Simulation summary

MoO2Cl2 [Pna21] was studied in DFT-HSE06, where its calculated E_gap equals 3.51 eV. Within DFT (LDA), cubic Rb₂LiYCl₆ [#225] is found to have a TDDFT absorption depth at 30.4 nm of 63.9 nm, a TDDFT absorption depth at 58.4 nm of 9.3 nm, a TDDFT reflectance at 30.4 nm of 0.60 %, a TDDFT reflectance at 58.4 nm of 10.7 % and an absorption length ratio L_abs(30.4 nm)/L_abs(58.4 nm) of 6.8.